Simulation summary

| compound | case | method | remark | lower estimate of log10 of the relative uptake rate, Ru(0001) vs. SiO$_2$, at T = 150 °C | lower estimate of log10 of the relative uptake rate, Ru(0001) vs. SiO$_2$, at T = 250 °C | lower estimate of log10 of the relative uptake rate, Ru(0001) vs. SiO$_2$, at T = 350 °C | upper bound of log_10(r_Ru(0001)/r_SiO$_2$), r = uptake rate, at 150 °C | upper bound of log_10(r_Ru(0001)/r_SiO$_2$), r = uptake rate, at 250 °C | upper bound of log_10(r_Ru(0001)/r_SiO$_2$), r = uptake rate, at 350 °C |
|---|---|---|---|---|---|---|---|---|---|
| clean Ru(0001) vs. amorphous SiO$_2$ with 4.1 OH/nm² | initial uptake of (1-ethyl-1,4-cyclohexadiene)(ethylbenzene)ruthenium after the inhibitor butanal (100 Pa; a layer with a one-molecule gap in each cell wherever it stays), p$_{precursor}$ = 10 Pa | transition-state theory on rev-vdW-DF2//r2SCAN+rVV10 (no better than guessing on published processes) | this method missed its lab check on sticking probabilities; first steps on ideal surfaces, not a film's selectivity; one patch of a glass that a learned potential made; the limits are for a further step that takes 1 s or no time; the reference surface relaxed to a lower form; the slab has a lower form; this approach missed its lab check on selectivity; uptake on Ru(0001) is rough; uptake on SiO2 is rough | -16.0 | -12.7 | -10.3 | -9.9 | -4.9 | -3.1 |